Computed values

| Compound | Case | Method | Net Hirshfeld spin moment on the cluster [μB] |
|---|---|---|---|
| a 6-atom Mo cluster on bare α-MoO3(010) | lowest flat-lying form | r²SCAN+rVV10 | 0.1 |